Relaxed structures from a DFT study of Sn on In's site next to a vacancy of O in In2O3 (Ia-3)

They can include metastable forms and reference structures, such as a clean host or a free molecule. Learned potentials proposed many of the starting structures, and made any amorphous part.

A periodic cell (In63O95Sn, charge +1), relaxed in HSE06:
159
Lattice="0 -10.157 -10.157 0 -10.157 10.157 -10.157 0 10.157" pbc="T T T"
In -2.188 -10.159 -7.596
In 0 -7.613 -7.275
O -0.975 -11.564 -6.388
O -1.421 -8.8 -6.044
In -2.563 -12.352 -5.062
In -0.007 -10.127 -5.057
O -1.412 -13.901 -4.118
O -3.661 -8.811 -4.11
O -4.115 -11.573 -3.729
O -0.976 -6.496 -3.737
O -1.347 -11.132 -3.65
In -0.008 -12.688 -2.891
In -2.202 -15.25 -2.526
In -2.89 -10.154 -2.535
In -2.198 -5.078 -2.545
In 0 -17.793 -2.178
In -5.082 -12.696 -2.193
In -0.006 -7.621 -2.201
O -3.729 -14.263 -1.42
O -0.964 -13.823 -1.36
O -6.424 -11.127 -1.419
O -1.343 -9.188 -1.424
O -4.111 -8.735 -1.344
O -0.962 -3.662 -1.342
O -1.414 -16.593 -0.967
O -3.663 -11.503 -0.967
O -1.424 -6.425 -0.975
In 0 -15.233 0
In -2.538 -13.038 -0.002
In -7.606 -12.362 -0.005
In -10.14 -10.184 0.023
In -5.082 -10.153 -0.001
In -0.001 -10.163 -0.007
In -2.544 -7.965 -0.003
In -5.078 -5.081 0
In -2.512 -2.9 0.018
O -3.644 -16.592 0.97
O -1.417 -11.502 0.966
O -6.511 -8.817 0.973
O -3.658 -6.422 0.971
O -1.312 -1.451 1.077
O -4.12 -13.82 1.345
O -6.062 -11.572 1.346
O -0.976 -8.738 1.335
O -4.091 -3.659 1.349
O -0.96 -18.929 1.353
O -1.351 -14.26 1.414
O -3.739 -9.188 1.42
O -6.424 -6.048 1.415
O -1.304 -4.12 1.444
O -8.83 -11.198 1.471
In -5.082 -7.618 2.192
In -2.888 -15.233 2.534
In -7.277 -10.152 2.545
In -2.192 -10.158 2.533
In -2.893 -5.079 2.543
In -5.077 -12.679 2.871
In -0.013 -7.616 2.862
In -5.082 -2.54 2.886
O -4.123 -16.644 3.73
O -1.353 -16.2 3.654
O -6.558 -14.221 3.674
O -0.967 -11.572 3.734
O -3.725 -11.126 3.66
O -8.814 -9.187 3.659
O -6.046 -8.732 3.736
O -4.108 -6.5 3.734
O -1.344 -6.048 3.657
O -6.423 -4.105 3.657
O -3.737 -0.972 3.663
O -3.71 -13.884 4.105
O -6.464 -11.48 4.116
O -1.42 -8.806 4.1
O -8.74 -6.422 4.102
O -3.66 -3.736 4.114
In -2.546 -17.421 5.079
In -5.091 -15.241 5.073
In -0.002 -15.232 5.075
In -2.543 -12.35 5.079
In -5.056 -10.138 5.083
In -0.001 -10.148 5.077
In -7.613 -7.957 5.075
In -2.558 -7.286 5.074
In -5.084 -5.078 5.08
In -0.053 -5.136 5.116
In -7.621 -2.879 5.077
In -7.52 -12.969 5.158
O -6.515 -16.567 6.035
O -1.432 -13.889 6.043
O -8.733 -11.495 6.048
O -6.497 -6.423 6.049
O -3.648 -8.817 6.06
O -8.803 -14.248 6.364
O -6.027 -13.815 6.442
O -4.104 -11.578 6.438
O -9.178 -8.733 6.425
O -0.984 -6.524 6.434
O -6.052 -3.655 6.424
O -6.428 -19.33 6.496
O -3.747 -16.201 6.496
O -1.34 -11.124 6.497
O -6.417 -9.186 6.5
O -3.734 -6.052 6.499
O -8.818 -4.102 6.498
In -5.08 -17.776 7.272
In 0 -12.692 7.271
In -5.074 -7.623 7.277
In -7.275 -15.237 7.61
In -7.947 -10.151 7.628
In -2.872 -10.164 7.628
In -7.274 -5.078 7.61
In -5.049 -12.697 7.99
O -8.82 -16.188 8.709
O -3.725 -14.267 8.748
O -6.403 -11.134 8.738
O -8.806 -6.062 8.727
O -6.055 -16.655 8.804
O -9.174 -11.588 8.804
O -1.331 -9.216 8.762
O -4.098 -8.746 8.817
O -6.042 -6.503 8.807
O -9.179 -1.428 8.828
O -8.734 -18.975 9.195
O -6.501 -13.895 9.179
O -3.613 -11.504 9.222
O -8.735 -8.825 9.181
O -6.496 -3.745 9.191
In -7.598 -7.301 10.128
In -10.153 -5.1 10.135
In -5.058 -5.091 10.142
In -7.617 -17.426 10.153
In -7.614 -12.354 10.161
In -5.066 -10.168 10.163
In -2.527 -7.978 10.162
O -8.739 -13.89 11.127
O -6.483 -8.822 11.124
O -8.725 -3.761 11.148
O -9.191 -16.658 11.49
O -6.048 -11.584 11.501
O -9.169 -6.529 11.477
O -8.812 -11.12 11.579
O -3.715 -9.206 11.582
O -6.388 -6.072 11.562
In -5.057 -7.638 12.348
In -10.156 -12.694 12.352
Sn -10.107 -2.603 12.483
In -7.917 -5.138 12.621
In -7.963 -15.233 12.695
In -7.275 -10.152 12.695
O -8.811 -9.137 13.814
O -9.188 -13.813 13.891
O -6.053 -8.726 13.89
O -8.747 -6.32 14.234
O -6.507 -11.492 14.264
In -5.087 -10.152 15.236
In -7.623 -7.944 15.229
O -8.737 -11.49 16.209
O -9.185 -8.719 16.574
In -7.96 -10.153 17.773

A periodic cell (In63O95Sn, charge +3), relaxed in HSE06:
159
Lattice="0 -10.157 -10.157 0 -10.157 10.157 -10.157 0 10.157" pbc="T T T"
In -2.195 -10.167 -7.608
In -0.005 -7.617 -7.272
O -0.969 -11.582 -6.42
O -1.446 -8.817 -6.047
In -2.525 -12.377 -5.079
In -0.004 -10.159 -5.071
O -1.411 -13.941 -4.094
O -3.761 -8.811 -4.106
O -4.123 -11.578 -3.734
O -1.363 -11.149 -3.658
O -0.968 -6.484 -3.745
In -2.203 -15.218 -2.533
In -2.893 -10.161 -2.537
In -2.193 -5.079 -2.533
In -5.034 -12.745 -2.205
In 0.001 -7.612 -2.207
In -0.085 -17.679 -2.061
O -6.407 -11.126 -1.463
O -3.73 -14.275 -1.412
O -1.364 -9.177 -1.424
O -4.134 -8.74 -1.352
O -0.968 -13.818 -1.338
O -0.961 -3.637 -1.325
O -3.685 -11.506 -0.971
O -1.417 -6.417 -0.977
O -1.468 -16.543 -0.941
In -0.001 -15.205 0.033
In -2.546 -13.038 0.008
In -5.059 -10.147 0.017
In -0.005 -10.146 -0.008
In -2.539 -7.948 -0.007
In -0.006 -5.093 0.007
In -2.55 -2.893 0.007
In -0.043 -0.044 -0.001
In -7.592 -12.402 0.063
O -6.564 -8.824 0.901
O -3.655 -16.577 0.973
O -1.424 -11.496 0.955
O -3.66 -6.422 0.968
O -1.423 -1.359 0.972
O -0.947 -18.902 1.313
O -4.116 -13.813 1.341
O -6.053 -11.562 1.324
O -4.097 -3.663 1.349
O -1.348 -14.26 1.426
O -8.82 -11.117 1.372
O -3.757 -9.168 1.414
O -0.98 -8.74 1.359
O -6.417 -6.047 1.416
O -1.342 -4.124 1.43
In -5.089 -7.603 2.191
In -0.015 -2.558 2.209
In -2.889 -15.236 2.539
In -2.233 -10.174 2.498
In -7.297 -10.142 2.533
In -2.874 -5.093 2.547
In -5.091 -12.696 2.876
In -0.014 -7.613 2.885
In -5.068 -2.561 2.879
O -3.749 -11.126 3.648
O -4.126 -16.66 3.736
O -1.347 -16.206 3.65
O -6.426 -14.263 3.66
O -9.186 -13.829 3.739
O -1.025 -11.652 3.699
O -8.832 -9.181 3.655
O -6.068 -8.731 3.703
O -4.093 -6.516 3.736
O -1.334 -6.072 3.692
O -6.406 -4.117 3.656
O -3.735 -0.998 3.654
O -3.664 -13.895 4.096
O -6.513 -11.495 4.086
O -1.4 -8.856 4.105
O -8.74 -6.403 4.106
O -3.646 -3.75 4.116
In -0.067 -10.293 4.934
In -2.553 -17.43 5.072
In -10.137 -15.244 5.086
In -5.06 -15.21 5.079
In -0.01 -15.22 5.068
In -7.619 -13.034 5.078
In -2.587 -12.373 5.079
In -5.094 -10.152 5.063
In -7.624 -7.955 5.077
In -2.535 -7.306 5.075
In -5.058 -5.099 5.076
In -7.586 -2.909 5.067
In -5.061 -0.044 5.061
O -3.659 -8.824 6.043
O -6.489 -6.416 6.049
O -6.464 -16.584 6.053
O -1.428 -13.875 6.056
O -8.745 -11.509 6.06
O -6.047 -13.81 6.423
O -4.097 -11.575 6.418
O -9.189 -8.738 6.418
O -0.839 -6.659 6.394
O -6.04 -3.668 6.421
O -6.69 -19.325 6.496
O -3.723 -16.203 6.497
O -8.81 -14.28 6.509
O -1.301 -11.098 6.485
O -6.421 -9.182 6.487
O -3.678 -6.07 6.497
O -8.805 -4.006 6.499
In -5.061 -17.731 7.297
In -10.149 -12.696 7.288
In -0.042 -12.705 7.288
In -5.078 -7.621 7.276
In -7.269 -15.204 7.628
In -7.959 -10.152 7.618
In -2.895 -10.152 7.608
In -7.275 -5.075 7.617
In -5.076 -12.689 7.965
O -3.731 -14.261 8.734
O -6.416 -11.119 8.741
O -1.307 -9.186 8.729
O -8.813 -6.031 8.728
O -8.689 -18.987 8.791
O -6.056 -16.628 8.802
O -8.819 -16.209 8.77
O -9.181 -11.575 8.832
O -4.089 -8.734 8.814
O -6.046 -6.493 8.812
O -9.117 -1.402 8.784
O -6.499 -13.883 9.194
O -3.643 -11.493 9.18
O -8.744 -8.805 9.183
O -6.488 -3.714 9.182
In -7.591 -17.394 10.14
In -5.069 -15.217 10.163
In -7.614 -12.341 10.161
In -5.077 -10.164 10.158
In -2.563 -7.97 10.178
In -7.618 -7.277 10.151
In -5.081 -5.084 10.162
O -8.724 -13.888 11.144
O -6.503 -8.818 11.146
O -8.747 -3.739 11.138
O -9.181 -16.682 11.477
O -6.053 -11.584 11.515
O -9.184 -6.509 11.512
O -8.831 -11.099 11.62
O -3.726 -9.198 11.579
O -6.424 -6.055 11.576
In -10.155 -12.711 12.327
In -5.057 -7.613 12.323
In -7.952 -15.241 12.703
In -7.267 -10.181 12.697
In -7.955 -5.069 12.686
O -9.174 -13.781 13.91
O -5.992 -8.78 13.867
O -8.791 -9.177 13.997
O -6.518 -11.505 14.293
O -8.717 -6.434 14.259
In -7.439 -7.864 15.068
O -8.709 -11.299 16.274
Sn -7.871 -10.301 17.83

A periodic cell (In63O95Sn, charge +2, net moment 1 μB), relaxed in HSE06:
159
Lattice="0 -10.157 -10.157 0 -10.157 10.157 -10.157 0 10.157" pbc="T T T"
In -2.196 -10.162 -7.611
In -0.002 -7.617 -7.271
O -0.971 -11.58 -6.422
O -1.441 -8.817 -6.046
In -2.531 -12.368 -5.081
In -0.004 -10.158 -5.073
O -1.415 -13.921 -4.101
O -3.743 -8.81 -4.106
O -4.122 -11.576 -3.735
O -1.36 -11.14 -3.658
O -0.969 -6.492 -3.741
In -2.193 -15.231 -2.54
In -2.893 -10.16 -2.538
In -2.194 -5.082 -2.534
In -5.044 -12.736 -2.207
In 0.001 -7.616 -2.203
In -0.054 -17.721 -2.131
O -6.432 -11.115 -1.466
O -3.727 -14.276 -1.419
O -1.361 -9.182 -1.423
O -4.128 -8.74 -1.35
O -0.969 -13.82 -1.342
O -0.964 -3.647 -1.328
O -1.438 -16.569 -0.963
O -3.688 -11.508 -0.972
O -1.418 -6.421 -0.975
In -2.543 -13.041 0.002
In -7.597 -12.392 0.049
In -0.004 -10.15 -0.006
In -5.064 -10.148 0.013
In -2.539 -7.953 -0.003
In -0.005 -5.092 0.006
In -2.548 -2.89 0.004
In -0.028 -0.026 0.005
O -6.54 -8.82 0.926
O -3.651 -16.578 0.968
O -1.426 -11.499 0.962
O -3.659 -6.422 0.967
O -1.421 -1.354 0.969
O -0.952 -18.9 1.325
O -4.112 -13.814 1.34
O -6.051 -11.568 1.323
O -4.102 -3.66 1.346
O -1.344 -14.264 1.423
O -8.816 -11.121 1.384
O -3.748 -9.174 1.416
O -0.975 -8.739 1.353
O -6.418 -6.047 1.417
O -1.343 -4.118 1.425
In -5.087 -7.608 2.191
In -0.012 -2.551 2.203
In -2.884 -15.237 2.537
In -2.218 -10.168 2.512
In -7.289 -10.146 2.536
In -2.879 -5.087 2.542
In -5.084 -12.696 2.875
In -0.012 -7.61 2.883
In -5.073 -2.553 2.879
O -3.742 -11.129 3.649
O -4.118 -16.658 3.733
O -1.345 -16.207 3.652
O -6.422 -14.262 3.657
O -9.183 -13.82 3.733
O -0.996 -11.617 3.72
O -8.827 -9.184 3.655
O -6.061 -8.733 3.713
O -4.101 -6.509 3.733
O -1.339 -6.061 3.675
O -6.413 -4.112 3.656
O -3.737 -0.987 3.655
O -3.658 -13.894 4.097
O -6.507 -11.498 4.088
O -1.411 -8.836 4.105
O -8.738 -6.41 4.106
O -3.651 -3.744 4.112
In -0.056 -10.238 4.997
In -2.55 -17.431 5.073
In -10.146 -15.232 5.076
In -5.062 -15.215 5.077
In -0.006 -15.228 5.071
In -7.617 -13.034 5.077
In -2.57 -12.368 5.078
In -5.088 -10.154 5.068
In -7.622 -7.959 5.077
In -2.543 -7.293 5.072
In -5.067 -5.092 5.075
In -7.595 -2.898 5.071
In -5.07 -0.032 5.064
O -3.658 -8.823 6.045
O -6.495 -6.418 6.049
O -6.467 -16.583 6.05
O -1.427 -13.886 6.053
O -8.742 -11.506 6.055
O -6.047 -13.812 6.421
O -4.099 -11.577 6.418
O -9.188 -8.738 6.419
O -0.892 -6.591 6.398
O -6.044 -3.667 6.42
O -6.639 -19.334 6.508
O -3.725 -16.204 6.497
O -8.811 -14.274 6.503
O -1.313 -11.121 6.499
O -6.422 -9.185 6.49
O -3.7 -6.063 6.496
O -8.809 -4.037 6.498
In -5.066 -17.739 7.292
In -10.152 -12.696 7.282
In -0.033 -12.715 7.285
In -5.078 -7.62 7.274
In -7.273 -15.215 7.622
In -7.96 -10.154 7.617
In -2.892 -10.156 7.613
In -7.275 -5.078 7.615
In -5.078 -12.691 7.963
O -3.732 -14.262 8.734
O -6.42 -11.121 8.739
O -1.313 -9.192 8.731
O -8.813 -6.036 8.73
O -6.052 -16.635 8.806
O -8.815 -16.22 8.753
O -9.185 -11.575 8.825
O -4.094 -8.735 8.813
O -6.047 -6.494 8.811
O -9.133 -1.405 8.785
O -8.681 -19.003 8.927
O -6.501 -13.886 9.189
O -3.651 -11.496 9.183
O -8.742 -8.807 9.184
O -6.487 -3.715 9.181
In -7.596 -17.407 10.144
In -10.156 -15.221 10.175
In -5.072 -15.221 10.161
In -7.617 -12.345 10.159
In -5.078 -10.161 10.158
In -2.55 -7.968 10.168
In -7.617 -7.276 10.152
In -5.076 -5.084 10.157
O -8.73 -13.89 11.138
O -6.501 -8.815 11.142
O -8.744 -3.739 11.132
O -9.179 -16.678 11.482
O -6.054 -11.581 11.51
O -9.182 -6.505 11.508
O -8.827 -11.107 11.605
O -3.727 -9.193 11.577
O -6.421 -6.051 11.574
In -10.156 -12.706 12.338
In -5.06 -7.613 12.329
In -7.956 -15.239 12.699
In -7.272 -10.172 12.695
In -7.954 -5.07 12.686
O -9.178 -13.79 13.907
O -6.01 -8.76 13.878
O -8.797 -9.177 13.95
O -6.513 -11.501 14.282
O -8.725 -6.426 14.258
In -7.489 -7.886 15.11
O -8.69 -11.356 16.27
Sn -7.908 -10.265 17.824

A periodic cell (In63O95Sn, charge +1), relaxed in HSE06:
159
Lattice="0 -10.157 -10.157 0 -10.157 10.157 -10.157 0 10.157" pbc="T T T"
In -2.199 -10.157 -7.611
In 0 -7.617 -7.268
O -0.972 -11.579 -6.421
O -1.433 -8.816 -6.041
In -2.536 -12.361 -5.079
In -0.003 -10.159 -5.074
O -1.418 -13.905 -4.105
O -3.715 -8.81 -4.105
O -4.12 -11.575 -3.735
O -1.356 -11.134 -3.656
O -0.97 -6.501 -3.736
In -2.185 -15.245 -2.542
In -2.892 -10.159 -2.539
In -2.193 -5.084 -2.535
In 0 -17.797 -2.228
In -5.067 -12.716 -2.208
In 0.001 -7.62 -2.197
O -6.48 -11.084 -1.483
O -3.727 -14.271 -1.426
O -1.356 -9.188 -1.419
O -0.969 -13.822 -1.344
O -4.121 -8.739 -1.348
O -0.965 -3.654 -1.333
O -1.402 -16.601 -0.998
O -3.7 -11.506 -0.973
O -1.418 -6.425 -0.971
In -2.542 -13.043 -0.004
In -7.614 -12.367 0.021
In -0.002 -10.156 -0.002
In -5.079 -10.144 0.003
In -2.537 -7.96 0.003
In -0.003 -5.088 0.005
In -2.545 -2.886 0.002
In -0.02 -0.009 0.02
O -3.646 -16.577 0.96
O -1.428 -11.504 0.968
O -6.509 -8.813 0.958
O -3.657 -6.423 0.968
O -1.423 -1.349 0.974
O -0.964 -18.894 1.344
O -4.11 -13.814 1.338
O -6.052 -11.572 1.316
O -4.105 -3.658 1.345
O -1.342 -14.27 1.415
O -8.815 -11.129 1.404
O -3.737 -9.183 1.417
O -0.966 -8.74 1.352
O -6.418 -6.045 1.421
O -1.343 -4.111 1.421
In -0.003 -12.702 2.191
In -5.079 -7.614 2.195
In -0.009 -2.546 2.2
In -2.88 -15.237 2.534
In -2.201 -10.163 2.53
In -7.281 -10.15 2.538
In -2.882 -5.081 2.538
In -5.079 -12.694 2.872
In -0.006 -7.61 2.885
In -5.077 -2.545 2.88
O -4.111 -16.655 3.729
O -1.344 -16.208 3.656
O -6.419 -14.261 3.654
O -9.181 -13.816 3.73
O -0.966 -11.58 3.743
O -3.735 -11.131 3.651
O -8.82 -9.187 3.657
O -6.053 -8.736 3.727
O -4.105 -6.502 3.733
O -1.34 -6.051 3.656
O -6.419 -4.109 3.657
O -3.738 -0.978 3.658
O -3.653 -13.891 4.097
O -6.5 -11.5 4.09
O -1.416 -8.818 4.109
O -8.736 -6.417 4.108
O -3.656 -3.738 4.109
In -2.546 -17.431 5.076
In -10.153 -15.227 5.07
In -5.064 -15.219 5.075
In -0.003 -15.237 5.075
In -7.615 -13.037 5.077
In -2.551 -12.361 5.077
In -5.081 -10.158 5.073
In -0.038 -10.174 5.078
In -7.619 -7.963 5.079
In -2.546 -7.281 5.072
In -5.073 -5.087 5.076
In -7.604 -2.894 5.074
In -5.078 -0.018 5.071
O -6.47 -16.583 6.049
O -1.424 -13.897 6.05
O -3.656 -8.822 6.047
O -6.497 -6.422 6.049
O -8.739 -11.504 6.051
O -6.048 -13.816 6.421
O -4.104 -11.58 6.419
O -9.188 -8.74 6.422
O -0.93 -6.543 6.389
O -6.046 -3.666 6.419
O -6.562 -19.346 6.512
O -3.726 -16.204 6.496
O -8.811 -14.269 6.498
O -1.331 -11.143 6.511
O -6.422 -9.188 6.496
O -3.718 -6.058 6.496
O -8.812 -4.074 6.498
In -5.068 -17.75 7.286
In -10.155 -12.698 7.277
In -0.02 -12.72 7.28
In -5.078 -7.621 7.272
In -7.277 -15.229 7.62
In -7.962 -10.157 7.618
In -2.89 -10.161 7.621
In -7.274 -5.08 7.615
In -5.081 -12.695 7.963
O -8.809 -16.237 8.734
O -3.731 -14.264 8.735
O -6.424 -11.125 8.74
O -1.326 -9.204 8.741
O -8.812 -6.042 8.733
O -6.046 -16.644 8.811
O -9.188 -11.576 8.819
O -4.102 -8.736 8.813
O -6.048 -6.491 8.81
O -9.162 -1.396 8.784
O -8.678 -19.016 9.103
O -6.502 -13.89 9.187
O -3.66 -11.501 9.188
O -8.74 -8.81 9.186
O -6.489 -3.708 9.178
In -7.602 -17.415 10.157
In -10.155 -15.244 10.153
In -5.075 -15.227 10.159
In -7.62 -12.35 10.159
In -5.08 -10.158 10.159
In -2.536 -7.963 10.152
In -7.616 -7.274 10.153
In -5.073 -5.079 10.151
O -8.738 -13.892 11.129
O -6.502 -8.812 11.139
O -8.74 -3.735 11.124
O -9.181 -16.668 11.493
O -6.055 -11.577 11.507
O -9.18 -6.501 11.506
O -8.823 -11.115 11.595
O -3.73 -9.187 11.575
O -6.416 -6.046 11.57
In -5.064 -7.613 12.335
In -7.961 -15.235 12.696
In -7.277 -10.164 12.698
In -7.953 -5.071 12.686
O -9.183 -13.802 13.901
O -8.803 -9.177 13.913
O -6.029 -8.742 13.889
O -6.508 -11.498 14.273
O -8.727 -6.421 14.26
In -7.541 -7.914 15.165
O -8.682 -11.426 16.261
Sn -7.98 -10.185 17.799

A periodic cell (In63O95Sn, charge +2, net moment 1 μB), relaxed in HSE06:
159
Lattice="0 -10.157 -10.157 0 -10.157 10.157 -10.157 0 10.157" pbc="T T T"
In -2.199 -10.135 -7.61
O -0.879 -11.676 -6.444
O -1.41 -8.846 -6.053
In -2.555 -12.379 -5.063
In -5.07 -10.16 -5.079
O -1.401 -13.918 -4.119
O -3.649 -8.821 -4.116
O -4.104 -11.584 -3.732
O -1.34 -11.143 -3.701
O -0.97 -6.505 -3.738
In -0.005 -12.693 -2.893
In -2.219 -15.25 -2.513
In -2.88 -10.163 -2.545
In -2.195 -5.088 -2.548
In -5.085 -12.693 -2.191
In -0.004 -7.626 -2.201
O -3.744 -14.257 -1.415
O -0.974 -13.819 -1.363
O -6.421 -11.125 -1.42
O -1.34 -9.197 -1.434
O -4.103 -8.737 -1.348
O -0.955 -3.665 -1.315
O -1.414 -16.583 -0.964
O -3.662 -11.501 -0.97
O -1.423 -6.426 -0.969
In -0.002 -15.227 0.001
In -2.541 -13.033 0.004
In -7.598 -12.342 -0.005
In -0.001 -10.167 -0.006
In -5.077 -10.146 -0.005
In -2.544 -7.97 -0.005
In -5.076 -5.086 0
In -0.007 -5.112 -0.008
In -2.55 -2.901 -0.018
O -3.65 -16.586 0.97
O -1.417 -11.501 0.97
O -6.511 -8.815 0.97
O -3.641 -6.414 0.977
O -1.367 -1.392 0.998
O -0.964 -18.92 1.345
O -4.126 -13.815 1.349
O -0.972 -8.734 1.331
O -4.078 -3.66 1.345
O -1.354 -14.26 1.418
O -6.079 -11.564 1.351
O -3.74 -9.186 1.42
O -6.417 -6.046 1.417
O -8.86 -11.166 1.454
O -1.29 -4.065 1.474
Sn -0.03 -2.498 2.135
In 0.001 -12.693 2.2
In -5.077 -7.614 2.192
In -2.887 -15.236 2.536
In -2.193 -10.159 2.533
In -7.265 -10.137 2.547
In -2.897 -5.077 2.556
In -5.077 -12.676 2.872
In -10.148 -7.615 2.874
In -0.018 -7.619 2.864
In -5.079 -2.542 2.882
O -4.118 -16.652 3.73
O -1.353 -16.222 3.656
O -6.578 -14.21 3.689
O -0.968 -11.57 3.74
O -3.727 -11.127 3.657
O -8.81 -9.194 3.651
O -6.044 -8.725 3.736
O -4.108 -6.498 3.738
O -1.334 -6.03 3.661
O -6.422 -4.104 3.66
O -3.686 -0.986 3.664
O -3.715 -13.889 4.106
O -6.465 -11.477 4.114
O -1.421 -8.8 4.099
O -8.74 -6.426 4.098
O -3.665 -3.74 4.114
In -2.535 -17.438 5.077
In -5.078 -15.255 5.077
In -0.001 -15.236 5.075
In -2.545 -12.353 5.081
In -10.136 -10.143 5.086
In -5.053 -10.133 5.08
In -0.003 -10.147 5.08
In -7.611 -7.953 5.078
In -2.57 -7.289 5.072
In -5.093 -5.078 5.087
In -7.62 -2.878 5.078
In -7.47 -12.956 5.205
In -0.051 -5.186 5.169
O -6.51 -16.573 6.032
O -8.723 -11.502 6.047
O -1.433 -13.894 6.054
O -3.653 -8.815 6.059
O -6.505 -6.419 6.055
O -8.793 -14.25 6.349
O -4.109 -11.578 6.431
O -9.177 -8.739 6.421
O -1.008 -6.547 6.447
O -6.058 -3.653 6.436
O -6.415 -19.337 6.494
O -3.739 -16.216 6.496
O -6.005 -13.832 6.455
O -1.339 -11.128 6.505
O -6.418 -9.184 6.5
O -3.741 -6.048 6.501
O -8.823 -4.102 6.501
In -5.072 -17.783 7.271
In 0 -12.695 7.275
In -5.081 -7.618 7.278
In -7.266 -15.247 7.614
In -2.879 -10.158 7.618
In -7.948 -10.145 7.632
In -7.282 -5.074 7.615
In -10.152 -17.784 7.975
In -5.054 -12.69 7.991
O -8.821 -16.182 8.702
O -3.726 -14.274 8.738
O -6.412 -11.134 8.738
O -1.339 -9.193 8.743
O -8.812 -6.047 8.747
O -6.05 -16.66 8.805
O -9.178 -11.586 8.798
O -4.104 -8.741 8.815
O -6.048 -6.495 8.81
O -9.18 -1.429 8.838
O -8.722 -18.966 9.18
O -6.497 -13.896 9.181
O -3.63 -11.497 9.206
O -8.739 -8.818 9.181
O -6.529 -3.745 9.218
In -10.143 -20.288 10.134
In -7.597 -7.301 10.126
In -5.063 -5.086 10.146
In -7.612 -17.419 10.153
In -7.615 -12.357 10.161
In -5.077 -10.162 10.157
In -2.539 -7.963 10.151
O -8.741 -13.891 11.128
O -6.489 -8.819 11.125
O -8.762 -3.704 11.283
O -9.185 -16.659 11.484
O -6.041 -11.584 11.501
O -9.171 -6.505 11.488
O -8.809 -11.122 11.578
O -3.722 -9.2 11.574
O -6.388 -6.074 11.564
In -5.056 -7.64 12.349
In -7.961 -15.232 12.695
In -7.273 -10.155 12.695
In -7.893 -5.172 12.651
O -8.807 -9.134 13.813
O -9.188 -13.815 13.894
O -6.043 -8.736 13.889
O -8.752 -6.322 14.247
O -6.486 -11.496 14.264
In -7.61 -7.958 15.231
O -8.735 -11.49 16.211
O -9.179 -8.717 16.571
In -7.951 -10.155 17.762
